Computed values

compound, space group, case, functional, work function [eV]
Er3CoI3 (201), No. 11, without spin polarization, r2SCAN+rVV10, 3.47
La4Cu2Te3 (113), No. 12, -, DFT-PBEsol, 2.89
Sr3GaO (121), No. 74, -, DFT (r2SCAN), 2.31
Ti3CuSi3 (010), No. 63, -, DFT (r2SCAN), 3.97
Mn2Co8Ir10B (0001), No. 187, -, DFT (r2SCAN), 5.11
W3BeB3 (113), No. 63, -, DFT (r2SCAN), 4.76
Ta4Ni4In3Ga (110), No. 215, without spin polarization, DFT-PBEsol, 4.25
TiNi2Pt (110), No. 63, without spin polarization, DFT (r2SCAN), 5.07
Ru3Cd (0001), No. 164, -, DFT (r2SCAN), 4.43
Os3AlSi2 (10-13), No. 164, -, DFT (r2SCAN), 5.01
Mn5Co6Si (101), No. 71, -, DFT (r2SCAN), 4.26
WPN (10-10), No. 186, -, DFT (r2SCAN), 4.56
VW (210), No. 221, -, DFT (r2SCAN), 4.23
Fe6CoGe (11-20), No. 166, -, DFT (r2SCAN), 4.78
D03 Fe3Ge (311), -, -, DFT (r2SCAN), 4.37
Zr3Ni, Pnma, "(101) surface, no spin", DFT (r2SCAN), 3.60